Computed values

With r2SCAN on r2SCAN+rVV10 geometries, we obtain for a free-standing (10-10) film of 6 cation layers cut from wurtzite (P63mc) ZnO (2×1 cell, bare, doped with 1 Ga for Zn and 1 N for O per 34 Å² cell, dopants in the second cation layer) (remark: not checked against measurements) a solution energy (taking up β-Ga2O3 and NH3 and giving off wurtzite ZnO and H2O) of 1.418 eV per Ga and a dopant-induced shift in the vacuum-level step ΔE$_{vac}$ (dopant side minus far side) of -0.15 eV.

Calculations on an unsupported 6-cation-layer slab model of the rutile (P42/mnm) SnO$_2$ (110) surface (2×1, bare, 2 Ga for Sn and 1 O vacancy per cell (43 Å²), dopants in the cation layer just beneath the outermost one) with r2SCAN on r2SCAN+rVV10 geometries (remark: not checked against measurements) yield a solution energy (taking up β-Ga2O3 and giving off rutile SnO2) of 0.896 eV per Ga and a dopant-induced shift in the vacuum-level step ΔE$_{vac}$ (dopant side minus far side) of 0.01 eV.